- slab model of the cubic ZrO₂ (111) surface (Fm-3m, free-standing, 5 cation layers), in-plane lattice relaxed, with areas as cut, bare, held to its symmetry: LDA on r2SCAN+rVV10 geometries (remark: not checked against measurements) E_rel of the parent crystal (reference: bulk monoclinic P21/c) 94.9 meV per cation
- slab model of the orthorhombic Pca21 Hf₀.₅Zr₀.₅O₂ (111) surface (free-standing, 5 cation layers), polar axis c, Hf and Zr in alternate planes, with 4 × (O replaced by 2 F) on each face per 45 Å² cell: PBEsol on r2SCAN+rVV10 geometries (remark: not checked against measurements) E_rel of the parent crystal (reference: bulk monoclinic P21/c) 55.2 meV per cation, E_vac(P+ face) − E_vac(P− face) -0.62 eV